Compound  Symmetry  System  Functional  Remark  Elastic Debye temperature [K]  lab value
CoSnAl2  Cmcm  on the lattice of CoGaAl2  PBEsol  -  414.2  -
AuPtO₂  P2/m  -  PBEsol  -  211.6  -
PtMoHf₂  P4/mmm  -  r²SCAN  -  273.2  -
ZnNiY₂  P4/mmm  -  HISS  -  283.9  -
Nb2MoCu  P4/mmm  -  PBEsol  -  372.8  -
Al₂MgO₄  Cmcm  -  PBEsol  -  915.6  Al2MgO4 (spinel, Fd-3m): Debye temperature = 850 K (single crystal)
Au₃K₂CsSb₂  R3̄m  -  WC  -  135.5  -
PbSn₃Ru₂  Fmm2  -  r²SCAN  -  294.7  -
AgBa₂LiAs₂  P6̄m2  -  N12  -  251.9  -
AuBaO₂  Cmmm  -  PBEsol  -  223.8  -
AlCrAc₂O₆  P4/mmm  -  r²SCAN  not the ground state  552.8  -
KH₂PO₃Te  Cm  -  PBEsol  -  267.4  -
AlGa₂N₂P  Imm2  -  MACE-MPA-0 (machine-learned potential)  -  469.6  -
Ni₂Mg  Pnma  -  PBEsol  -  439.6  -
PbSr₅S₆  P3̄1m  -  PBEsol  -  290.6  -
ZrBa₂O₂Se₂  I4/mmm  -  r²SCAN  -  315.4  -